When RuFeAl<sub>2</sub> (P4/mmm) (at 6 GPa) is calculated with PBE (remark: doubtful), the total magnetic moment per atom is 0.21 μ_B/atom.
We ran MACE-MPA-0 (machine-learned potential) on Ti2CO (R-3m) (+1% biaxial strain in the (11-20) plane) and found that its cell volume per atom is 10.3 Å3/atom.
When Hf3ZrC3As (Pmmm) is calculated with PBE, the density of electronic states g(E) within roughly 0.2 eV on either side of the Fermi level is 0.231 states/eV per atom.
We ran PET-OMat-S (machine-learned potential) on Zr<sub>3</sub>Si<sub>3</sub>N<sub>8</sub> (R3) and found that its cell volume per atom is 12.0 Å3/atom.
We ran SevenNet-l3i5+D3(BJ) (machine-learned potential) on AlScLa2Se6 (P4/mmm, No. 123) and found that its E<sub>form</sub> is -1.39 eV atom⁻¹.
We ran HSE06@PBE on kotoite (Mg<sub>3</sub>B<sub>2</sub>O<sub>6</sub>) and found that its calculated band gap E<sub>g</sub> is 7.02 eV.
We ran PET-MAD-S 1.6 (machine-learned potential) on Y<sub>5</sub>InN<sub>6</sub> (P2/m) and found that its E<sub>form</sub> is -1.67 eV atom⁻¹.
We ran rev-vdW-DF2 on SrPb<sub>2</sub>Si<sub>2</sub> (P-3m1) and found that its density of electronic states g(E) within roughly 0.2 eV on either side of the Fermi level is 0.262 states/eV per atom.
When Fe<sub>9</sub>CoPtPd (Pm) is calculated with PBEsol, the cell volume per atom is 12.0 Å3/atom.
When 3R-tantalum disulfide is calculated with LDA, the density of electronic states g(E) within roughly 0.2 eV on either side of the Fermi level is 0.745 states/eV per atom and the average Fermi velocity is 2.777 10⁵ m/s.
We ran PBEsol on In<sub>4</sub>Ga<sub>3</sub>As<sub>7</sub> (R3m) (-3% biaxial strain in the (0001) plane) and found that its calculated band gap E<sub>g</sub> is 0.00 eV.
When Ga<sub>2</sub>NAs (P3m1) is calculated with PBEsol, the volumetric mass density is 5.700 g/cm^3, the mean nearest-neighbour distance is 2.090 Å, the unit-cell edge length a is 3.569 Å, the c lattice constant is 6.032 Å and the ⟨d⟩ from the N site to its 4 NNs is 2.077 Å.